{"formula": "Li3Sb (110) on top of RbI (110), lattice match 2", "xc": "r2SCAN+rVV10", "ideal work of separation [J/m2]": 0.378, "minimum atom–atom distance between film and substrate [Å]": 2.67, "dipole-induced potential shift at the interface [eV]": 1.87}
{"formula": "monolayer PtTeSe stacked on monolayer WSi2N4", "xc": "r2SCAN+rVV10 with HSE06 band edges", "conduction band offset (top layer relative to the bottom layer) [eV]": -1.51}
{"formula": "PbF2 (111) on top of LaSeF (10-12), lattice match 2", "xc": "r2SCAN+rVV10", "ideal work of separation [J/m2]": 0.987, "minimum atom–atom distance between film and substrate [Å]": 2.29, "dipole-induced potential shift at the interface [eV]": -0.270}
{"formula": "Fm-3m ScS(100) on P213 PdGa(100)", "xc": "r2SCAN+rVV10", "ideal work of separation [J/m2]": 1.32, "minimum atom–atom distance between film and substrate [Å]": 2.53, "ΔΦ (film relative to the substrate) [eV]": -1.73}
{"formula": "Na (100) on top of MgSb2O6 (100)", "xc": "r2SCAN+rVV10", "minimum atom–atom distance between film and substrate [Å]": 2.18, "dipole-induced potential shift at the interface [eV]": -3.31}
{"formula": "RbLaS2 (0001)/MnTiO3 (0001) interface", "xc": "r2SCAN+rVV10 with HSE06 band edges", "valence band offset (film relative to the substrate) [eV]": -0.108, "conduction band offset (film relative to the substrate) [eV]": -0.0359}
{"formula": "P2/c LuTaO4(010) on C2/c LuNbO4(010)", "xc": "r2SCAN+rVV10 with HSE06 band edges", "valence band offset (film relative to the substrate) [eV]": 0.0147, "conduction band offset (film relative to the substrate) [eV]": 0.519}
{"formula": "(10-10) Ti8Ga4N surface", "sg": "P63/mmc", "xc": "DFT (r2SCAN)", "surface energy γ [J/m2]": 1.6}
{"formula": "CuAlS2 (110) on top of cubic CdS (110)", "xc": "r2SCAN+rVV10", "ideal work of separation [J/m2]": 0.616, "minimum atom–atom distance between film and substrate [Å]": 2.33, "dipole-induced potential shift at the interface [eV]": 0.531}
{"formula": "NiWO4 (010) on top of MgWO4 (010)", "xc": "r2SCAN+rVV10", "ideal work of separation [J/m2]": 1.35, "minimum atom–atom distance between film and substrate [Å]": 2.21, "dipole-induced potential shift at the interface [eV]": 0.504}
{"formula": "Ta (110)–ZrO2 (210) (polar orthorhombic hafnia type) interface", "xc": "r2SCAN+rVV10", "interface spacing [Å]": 1.37}
{"formula": "PdCoO2 (0001) on top of CdO (100)", "xc": "r2SCAN+rVV10", "remark": "this method failed a lab check: work of separation", "ideal work of separation [J/m2]": 2.38}
{"formula": "KH (100) contacted by SiTe2 (10-10)", "xc": "r2SCAN+rVV10 with HSE06 band edges", "remark": "this method failed a lab check: a barrier's change between two metals on one substrate", "n-type SBH [eV]": 3.77, "p-type SBH [eV]": 0.739}
{"formula": "BiIn4Sb3O16", "sg": "P-1", "case": "carriers: electrons", "xc": "HSE06 with spin-orbit coupling where it matters, over all directions", "effective mass of electrons [m₀]": 0.26}
{"formula": "amorphous HfSiO4 covered by HfRu", "xc": "r2SCAN with HSE06 band edges", "remark": "a learned potential made the glass; doubtful", "p-type SBH [eV]": 4.50}
{"formula": "GaP0.375Sb0.625/AlP on Al0.0625Ga0.9375As(001)", "xc": "HSE06 + spin-orbit coupling", "conduction band offset (second layer relative to the first layer) [eV]": -0.608, "valence band offset (first layer relative to the second layer) [eV]": 1.57, "calculated energy gap of the first layer [eV]": 0.923, "calculated energy gap of the second layer [eV]": 1.88}